Compound  System  Method  Remark  Result
pristine NiAl (110) facet  surface Al atom (bonded to 6 Ni and 4 Al, and to C of the adsorbate; level with the adsorbate-free surface's top heavy atom) beside reacted ZnMe2 (split into CH3Zn (on Al and Ni) and CH3 (on Al and Ni)), surface concentration Γ = 1.08 nm⁻²  PBEsol ΔSCF on r2SCAN+rVV10 geometries  its lab check passed, but had no case like this; its calibration, in a metal, may not carry over; other products may be lower  core-level Al 2p3/2 binding energy (from the Fermi level, calibrated to one measured line) 72.74 eV
dried amorphous SiO2, with strained, exposed Si and 1.4 free OH per nm²  Al atom (bonded to 3 Cl, and to O of the surface) of intact adsorbed AlCl3, coverage 0.69 per nm²  HSE06 ΔSCF on r2SCAN+rVV10 geometries  its lab check passed, but had no case like this; one small patch, and a learned potential made the glass; the surface is metastable, as it has a lower form; its calibration, in a metal, may not carry over; at best metastable, as a reacted form is lower  core-level Al 2p3/2 binding energy (from the vacuum level of the adsorbate-free surface, calibrated to one measured line) 80.81 eV